DFT results

We ran LDA on a neutral Zr monovacancy (V_{Zr}) in Zr4Ni7Ge6 (Im-3m, cubic) (34-atom cell) and found that its electronic DOS in a window of about ±0.4 eV centered on the Fermi energy is 0.706 states/eV per atom.
When a Pb-on-W substitution (Pb_{W}) in δ-WC (1 in 18) is calculated with MS-PBEl, the electronic DOS in a window of about ±0.4 eV centered on the Fermi energy is 0.195 states/eV per atom.
In experiments on undoped HfSiO4 (amorphous), the band gap is 6.0 eV. When a Cu-on-Hf substitution (Cu_{Hf}) in zircon-type HfSiO4 (1 in 8) is calculated with DD-r²SCANH (remark: doubtful: the run may have ended in a false, metastable or unconverged electronic or spin state), the calculated largest gap near EF is 4.511 eV, the calculated energy of the lowest unoccupied state relative to the highest occupied state is 1.707 eV, the total magnetization of the cell is 1 μ_B and the highest spin magnetic moment among all atomic sites is 1.194 μ_B.
We ran PET-OMat-S+D3(BJ) (machine-learned potential) on the (001) facet of scheelite-type UGeO4 (5.5 Å film) and found that its surface energy per unit area is 1.10 J m-2.
When the (001) facet of SrFeN2 (P21/c, monoclinic) (12.3 Å film) is calculated with r²SCAN+rVV10, the calculated Eg is 0.00 eV.
We ran PET-MAD-S 1.6 (machine-learned potential) on PdAu4SnAs2 (Immm, orthorhombic) and found that its atomic volume is 19.4 Å3/atom.
We ran r2SCAN on the (010) facet of Sr2Ni2Sn2N (C2/m, monoclinic) (6.2 Å film) and found that its ⟨dNN⟩ is 2.220 angstrom, its film thickness measured between the outermost atomic centers is 4.357 angstrom and its closest atom–atom distance is 1.698 angstrom.
We ran PBEsol on the (010) facet of LiMgCl2Br (P21/m, monoclinic) (9.4 Å film) and found that its E_vac − E_VBM is 6.94 eV.
When a neutral H monovacancy (V_{H}) in PbFCl-type CaHCl (48-atom cell) is calculated with r2SCAN, the total magnetization of the cell is 1 μ_B and the highest spin magnetic moment among all atomic sites is 0.050 μ_B.
We ran PBEsol+DMFT on the (10-10) surface of kotulskite (PdTe) (P63/mmc) (3.6 Å film) and found that its maximum PM-phase persistent d-shell moment is 0.029 μ_B, its maximum equal-time d-shell moment is 0.698 μ_B and its mass enhancement factor is 1.025.
When the (100) facet of Pd6CuZn2 (Fmmm, orthorhombic) (6.0 Å film) is calculated with HSEsol, the calculated Eg is 0.00 eV.
We ran r2SCAN on the (100) facet of Co2WSi2 (I4/mmm, tetragonal) (3.5 Å film) and found that its surface energy per unit area is 2.26 J m-2.
We ran HSE06 on a neutral Sn-on-Sb antisite (Sn_{Sb}) in Ag2SnSbTe4 (P2/m, monoclinic) (32-atom cell, from the pure elements) (remark: doubtful: it includes the strain energy of another functional's geometry) and found that its ΔEf is -0.35 eV.
We ran PBEsol on Cu2ZnSiS2Se2 (C2, monoclinic) and found that its unit-cell edge length a is 11.90 angstrom, its lattice parameter b is 5.336 angstrom, its lattice constant c is 5.349 angstrom and its conventional-cell β is 116.1 °.
When Cu3SnSb (P21/m) is calculated with r2SCAN, the bulk modulus is 95 GPa.
When Ti3SiO (Cmcm, orthorhombic) is calculated with r2SCAN, the unit-cell edge length a is 3.140 angstrom, the lattice parameter b is 10.37 angstrom and the lattice constant c is 7.955 angstrom.
When a neutral Ir monovacancy (V_{Ir}) (site 1 of 2) in HfMnIr2 (Pmmm, orthorhombic) (32-atom cell) is calculated with MVS, the electronic DOS in a window of about ±0.4 eV centered on the Fermi energy is 0.279 states/eV per atom, the spin polarisation near the Fermi level is -11.40 %, the total magnetization of the cell is 1.206 μ_B and the highest spin magnetic moment among all atomic sites is 4.037 μ_B.
We ran PBEsol+DMFT on MnFe4 (I4/mmm, tetragonal) and found that its calculated Eg is 0.00 eV.
We ran r²SCAN+D3(BJ) on a 2D slab of Pt5Se9Te (Cm, monoclinic) (1 layer) and found that its energy of cleavage is 0.43 J m-2.
We ran r2SCAN on the (110) facet of inverse Heusler Mn2CoGe (6.0 Å film) (remark: doubtful) and found that its vacuum work function is 4.55 eV.
We ran PBEsol on CoMnS3 (P21/m, monoclinic) and found that its atomic volume is 14.4 Å3/atom.
When ZrCoNiSn (F-43m, cubic) is calculated with MACE-MPA-0 (machine-learned potential), the lowest zone-center optical phonon frequency (negative if imaginary) is 86.62 cm⁻¹.
We ran LDA on a (001) film of WAl (about 11 Å thick, with Si for the outermost Al) and found that its vacuum work function is 4.09 eV.
When an Al-on-Ge substitution (Al_{Ge}) in K2MnGeF6 (R-3, rhombohedral) (1 in 4) is calculated with CAM-B3LYP, the calculated largest gap near EF is 4.390 eV and the highest spin magnetic moment among all atomic sites is 4.431 μ_B.